First-principles data

r2SCAN+rVV10 run on trigonal ZrSn2PtS8 [P3m1, No. 156], +2% strain applied along the [1-100] axis (remark: doubtful) finished: effective mass of electrons = 0.67 mₑ
vdW-DF3-opt1 run on C28F14S2 [P-1] (remark: doubtful) finished: effective mass of electrons = 6.89 mₑ
HISS run on perfluoronaphthalene (C10F8), +0.8% strain applied along the [010] axis (remark: doubtful: the k-points may have missed a band edge, or a crossing of bands) finished: effective mass of electrons = 6.84 mₑ
r2SCAN+D3(BJ) run on C5H6IN3O2 [P212121] finished: effective mass of electrons = 5.47 mₑ
GGA-PBEsol run on Ag2InF5 [Cmcm] finished: effective mass of electrons = 0.48 mₑ
TASK run on rhombohedral GeBi2Te4 [R-3m, No. 166], (10-10) plane strained biaxially by +1% finished: effective mass of electrons = 0.29 mₑ
HSE run on spinel ZnGa2O4 [Fd-3m, No. 227], (001) plane strained biaxially by +1.5% finished: effective mass of electrons = 0.27 mₑ
EV93 run on C6H6O4 [P21] finished: effective mass of electrons = 2.97 mₑ
r²SCAN run on orthorhombic Ba2ScBiTi2O9 [Cmmm, No. 65] (remark: doubtful) finished: effective mass of electrons = 0.66 mₑ
GGA-PBEsol run on triclinic Al2SbAsS6Se2 [P1, No. 1] finished: effective mass of electrons = 0.62 mₑ
r²SCAN run on cubic Sr2AlNbO6 [Fm-3m, No. 225], (111) plane strained biaxially by +1.5% (remark: doubtful: the result may have an error that comes from the set-up or the analysis) finished: effective mass of electrons = 0.98 mₑ
r²SCAN run on CaO2 [Pna21] (remark: doubtful) finished: effective mass of electrons = 1.95 mₑ
GGA-PBEsol run on rhombohedral BaSrTi2O6 [R3m, No. 160] finished: effective mass of electrons = 0.76 mₑ
MVS run on OsO4 [I-42m], at 4 GPa finished: effective mass of electrons = 1.71 mₑ
rVV10 run on triclinic C7H5I2NO2 [P-1, No. 2] (remark: doubtful) finished: effective mass of electrons = 6.38 mₑ
DFT-LDA run on orthorhombic Mo3WTe8 [Imm2, No. 44], -0.8% strain applied along the [100] axis (remark: doubtful) finished: effective mass of electrons = 0.45 mₑ
AK13 run on tetragonal Cd5OTe4 [I-4m2, No. 119], at a pressure of 1 GPa finished: effective mass of electrons = 0.15 mₑ
HSE06+D3(BJ) run on triclinic C12H4F4Cl2O2 [P-1, No. 2] (remark: doubtful) finished: effective mass of electrons = 2.37 mₑ
GLLB-SC run on trigonal Pb5SnS3Te3 [P3m1, No. 156], -1.2% strain applied along the [0001] axis finished: effective mass of electrons = 0.22 mₑ
r2SCAN+D3(BJ) run on triclinic C16H11IS [P1, No. 1] finished: effective mass of electrons = 3.15 mₑ
rVV10 run on trigonal Ga4Al4Se7S [P3m1, No. 156], (0001) plane strained biaxially by +1.5% finished: effective mass of electrons = 0.13 mₑ
SCAN+rVV10 run on monoclinic FeAsP [P2/m, No. 10] finished: effective mass of electrons = 1.17 mₑ
GGA-PBEsol run on rhombohedral ZnIn4P4Se [R3m, No. 160], (0001) plane strained biaxially by +2.4% finished: effective mass of electrons = 0.04 mₑ
DFT-LDA run on C5H3I2N [Fmm2], at 3 GPa finished: effective mass of electrons = 0.68 mₑ